Formula  Symmetry  System  Theory  Volume [Å^3/atom]
Cr4Cu2CN  Pmm2  -  PET-OMat-S (machine-learned potential)  10.8
intermetallic Cu₇Ag  P6̄m2  +1.5% (101̄0) biaxial strain  PBEsol  12.2
intermetallic Ti₆PtIn  Pm3̄  at a pressure of 1.5 GPa  PBEsol  16.1
K3LuMn2O7  P63/mmc  -  PBE+U  17.7